At the PET-MAD level, the (100) surface of Zr2Ni2SnSb (P-4m2) shows an adsorption energy of whole CH4 by a learned potential, which relaxed the structures of -0.56 eV and an energy of CH4's fragments side by side by a learned potential, which relaxed the structures of -1.30 eV.
At the PET-MAD level, the (11-21) surface of Dy3RuPt2Sn3 (P-62m) shows an adsorption energy of whole CH4 by a learned potential, which relaxed the structures of -0.35 eV and an energy of CH4's fragments side by side by a learned potential, which relaxed the structures of -0.18 eV.
According to PET-MAD, the (11-21) surface of Dy3IrPt2Sn3 (P-62m) has an adsorption energy of whole CH4 by a learned potential, which relaxed the structures of -0.31 eV and an energy of CH4's fragments side by side by a learned potential, which relaxed the structures of -0.32 eV.
At the PET-MAD level, the (10-14) surface of TbZrNi2Sb2 (R3m) shows an adsorption energy of whole CH4 by a learned potential, which relaxed the structures of -0.38 eV and an energy of CH4's fragments side by side by a learned potential, which relaxed the structures of -1.19 eV.
According to PET-MAD, the (112) surface of ThCu2Sn2 (P4/nmm) has an adsorption energy of whole CH4 by a learned potential, which relaxed the structures of -0.29 eV and an energy of CH4's fragments side by side by a learned potential, which relaxed the structures of -0.21 eV.
According to PET-MAD, the (210) surface of ThRuIn (Pnma) has an adsorption energy of whole CH4 by a learned potential, which relaxed the structures of -0.27 eV.
At the PET-MAD level, the (101) surface of ScNiSn (Pnma) shows an adsorption energy of whole CH4 by a learned potential, which relaxed the structures of -0.39 eV and an energy of CH4's fragments side by side by a learned potential, which relaxed the structures of -0.52 eV.
According to PET-MAD, the (100) surface of Ta3MoC4 (Pm-3m) has an adsorption energy of whole CH4 by a learned potential, which relaxed the structures of -0.06 eV and an energy of CH4's fragments side by side by a learned potential, which relaxed the structures of 0.58 eV.
At the PET-MAD level, the (001) surface of Ho3NiBi3 (I-4m2) shows an adsorption energy of whole CH4 by a learned potential, which relaxed the structures of -0.30 eV.